Calculated properties

HSEsol run on Hf3ZrS2Se4Te2, 2D slab finished: E_vac − E_VBM = 5.51 eV
optB86b-vdW run on ferroelectric LiNbO3 [R3c], (11-20) surface, 10.1 Å film finished: E_vac − E_VBM = 7.10 eV
SCAN run on wurtzite AlN [P63mc], (10-10) surface, 10.8 Å film finished: E_vac − E_VBM = 5.87 eV [observed: AlN (P63mc): ionisation energy = 9.5 eV (air-exposed epitaxial film, unchanged after sputter and anneal, synchrotron ARUPS)]
PBEsol+D3 run on rhombohedral BiSbSeTe2 [#160], 2D slab, thickness of 2 layers (remark: doubtful) finished: E_vac − E_VBM = 5.03 eV